Crystal & experimental value & Theory & Density [g/cm³] & Energy above competing phases [meV/atom] & Cohesive energy [eV/atom] \\
\hline
zinc-blende aluminium arsenide & density = 3.76 g/cm³ (zincblende), cohesive energy = 178 kcal/mol & DFT (r2SCAN) & 3.70 & -626 & 3.86 \\